Calculations on a neutral Ti interstitial in HfTiSSe3 (P3m1) (24-atom cell) with DFT (PBE) yield a density of states within about 0.4 eV of the Fermi level of 0.422 states/eV per atom.
With HSE06@PBE, we obtain for Ga6Se5Te (Cm, No. 8) a calculated band gap of 1.52 eV.
With DFT (PBEsol), we obtain for a LaO3Y(11-20) slab (P3m1, No. 156) (7.6 Å slab) a calculated band gap of 2.90 eV.
Calculations on the (010) surface of brookite TiO2 (Pbca) (13.8 Å film) with HSE06 hybrid DFT yield a calculated smallest direct gap of 3.862 eV. When bulk TiO2 (brookite, Pbca) is measured, the band gap is 3.2 eV (approximate).
Calculations on the (001) surface of rock-salt HfN (Fm-3m) (13.5 Å film) with DFT (PBEsol) yield a density of states within about 0.2 eV of the Fermi level of 0.267 states/eV per atom.
With PBE+D3(BJ), we obtain for the (11-20) surface of RbKH2 (R-3m) (4.1 Å film) an electron affinity of 0.98 eV.
With DFT (PBE), we obtain for an AsIn3Sb2(100) slab (I-4m2, No. 119) (4.6 Å slab) a surface energy of 0.31 J/m2.
With DFT (PBEsol), we obtain for an InN2Sc(10-10) slab (R-3m, No. 166) (3.8 Å slab) an ionization potential of 4.44 eV.